[revTPSS] Hf2Se3S, sheet, +1.6% uniaxial strain along a shortest lattice vector: calculated minimum direct band gap = 0.728 eV
[HSE06] B4 N3 P1 (space group P-6m2): calculated minimum direct band gap = 0.380 eV
[PET-MAD-S 1.6 (machine-learned potential)] Cu2 Hg1 Pb1 Te4 (space group I-42m): arithmetic mean of the Voigt and Reuss shear moduli = 11.24 GPa, VRH-averaged elastic modulus E = 31.05 GPa, elastic stiffness coefficient c11 = 52.52 GPa, elastic stiffness coefficient c12 = 38.08 GPa, elastic stiffness coefficient c13 = 39.49 GPa, elastic stiffness coefficient c33 = 54.45 GPa
[LDA+U] Ba2 O6 Pb1 Ti1 (space group Amm2), (001) biaxial strain, ε∥ = +3%, ε⊥ = 0: harmonic mean of the directional hole effective masses = 1.214 m₀, strain energy = 24.02 meV/atom, mean in-plane stress σ∥ (positive = tensile) = 8.498 GPa
[Tersoff (force field)] ordered Si0.5Ge0.5 (space group Imm2), (001) biaxial strain, ε = -1.5%: strain energy = 5.665 meV/atom, mean in-plane stress σ∥ (positive = tensile) = -2.705 GPa
[PBEsol] ordered Al0.75Ga0.25As (space group P3m1): D_calc = 4.101 g/cm³, mean distance to the closest neighbouring atom = 2.453 Å, unit-cell edge length a = 4.001 Å, lattice constant c = 13.15 Å, mean Al-site bond distance (CN = 4) = 2.456 Å
[LDA] NiAs-type TiAs (space group P63/mmc), NiAs-type before relaxation: DOS within ~0.2 eV of EF = 0.837 states/eV per atom, mean carrier speed at the Fermi energy = 2.870 10⁵ m/s, arithmetic mean of the Voigt and Reuss shear moduli = 72.81 GPa, VRH-averaged elastic modulus E = 185.3 GPa, elastic stiffness coefficient c11 = 188.0 GPa, elastic stiffness coefficient c12 = 78.88 GPa
[PBE+D3(BJ)] Ga2 S2 Se1 (space group P-3m1), in the Sc2S2Se lattice: mean Ga-site bond distance (CN = 4) = 2.434 Å
[PBE+D3(BJ)] CdI2-type TiTe2: unit-cell edge length a = 3.699 Å, lattice constant c = 6.379 Å, D_calc = 6.660 g/cm³, mean distance to the closest neighbouring atom = 2.748 Å, shortest Te–neighbor distance in the first coordination shell = 2.748 Å, distance from Te to its farthest first-shell neighbor = 2.748 Å; vs expt.: a = 3.76 Å (hexagonal), density = 6.24 g/cm³
[PW91] ordered AlAs0.5Sb0.5 (space group R3m): harmonic mean of the directional hole effective masses = 0.203 m₀
[PBE] Al2 La1 O6 Y1 (space group I-42m): lowest optical phonon frequency at Γ (imaginary shown as negative) = -130.6 cm-1
[PBEsol] B1 In1 N2 (space group P3m1): calculated minimum direct band gap = 0.824 eV
[HSE06@PBE] HfSn2SSe5, sheet: calculated minimum direct band gap = 1.498 eV
[PBE0@PBE] CaMgTe2 (space group P3m1), +3.6% biaxial strain in the (0001) plane: calculated minimum direct band gap = 3.286 eV
[LDA] Al2 Ge2 O5 (space group P-3m1): average volume per atom = 10.6 Å³ per atom
[PBE] hexagonal BN: me* = 0.53 m₀
[MACE-MPA-0 (machine-learned potential)] Ag1 C1 Li1 O3 (space group Pm): arithmetic mean of the Voigt and Reuss shear moduli = 10.35 GPa, VRH-averaged elastic modulus E = 28.16 GPa
[PBE] CuPt-ordered Ga2PAs (space group R3m), -1% uniaxial strain along [11-20]: calculated minimum direct band gap = 0.701 eV; vs expt.: GaP0.5As0.5 (alloy, F-43m): smallest direct gap = 2.04 eV (polycrystal, 1e+17 carriers per cm³, 300 K, electroreflectance)
[SevenNet-0 (machine-learned potential)] Ge1 Sc2 Se2 Te2 (space group I-4m2): E_f = -1.00 eV atom⁻¹
[PBE] Ba1 Mg1 O8 Pt6 (space group Pm-3) (remark: doubtful): DOS within ~0.4 eV of EF = 0.247 states/eV per atom
[SevenNet-0 (machine-learned potential)] LiCoSc2 (space group Fm-3m), on the lattice of LiRhSc2 (remark: without LO-TO splitting): top zone-centre optical mode = 354 cm-1
[PBE] ordered AlP0.5As0.5 (space group P-4m2): average volume per atom = 22.2 Å³ per atom
[MACE-MPA-0 (machine-learned potential)] Cu2 Ga1 O4 Sc1 (space group P-3m1), -1.6% axial strain in the [0001] direction: strain energy = 2.865 meV/atom, σ (uniaxial, tension positive) = -4.581 GPa
[PBE] Mo1 Si4 Ta1 Ti2 (space group Pmm2), (001) biaxial strain, ε = +0.75%: average volume per atom = 15.2 Å³ per atom
[PET-OMat-S (machine-learned potential)] TiTaMo (space group Imma), +5.4% shear strain between [100] and [001]: strain energy = 8.781 meV/atom, shear component of the stress tensor = 3.138 GPa
[r2SCAN] cubic CaRuO3: magnetic moment per atom = 0.41 μ_B/atom
[r2SCAN] C1 Si1 W2 (space group P4/mmm): DOS within ~0.2 eV of EF = 0.547 states/eV per atom, mean carrier speed at the Fermi energy = 5.492 10⁵ m/s, arithmetic mean of the Voigt and Reuss shear moduli = 88.65 GPa, VRH-averaged elastic modulus E = 238.6 GPa, elastic stiffness coefficient c11 = 368.5 GPa, elastic stiffness coefficient c12 = 277.5 GPa
[PBE+U] Co6 Gd2 Mg1 Ni3 (space group R3m): average volume per atom = 14.2 Å³ per atom
[PBE] Fe1 Ni9 Pt2 (space group P4/mmm), -1% axial strain in the [001] direction: average volume per atom = 11.8 Å³ per atom
[PBE] Cl2 Cu1, two-dimensional crystal, uniaxial strain of +3% in the sheet plane, transverse to the shortest primitive vector (remark: doubtful): calculated band-gap energy = 0.00 eV
[LDA] ordered W0.5Mo0.5STe (space group Cm): me* = 0.51 m₀
[mBJ] B3 MgO: calculated band-gap energy = 5.81 eV; vs expt.: MgO (magnesia, Fm-3m): band gap = 7.8 eV